DFT results

crystal; symmetry; method; frequency of the highest optical mode at q = 0 neglecting LO–TO splitting [1/cm]; phonon frequency ω of the strongest Raman-active mode with 120 < ω < 400 cm⁻¹ [1/cm]; absolute Raman efficiency of the dominant line in the 120–400 cm⁻¹ window [10⁻⁹ per cm and steradian]; fraction of the full spectrum's integrated Raman intensity due to the strongest line from 120 to 400 cm⁻¹ [%]; total Raman efficiency S_tot in the 120–400 cm⁻¹ window without LO lines [10⁻⁹ per cm and steradian]
ZnInGaTe₄; I4̄; r2SCAN+rVV10; 211; 129; 3422.8; 13; 6929.9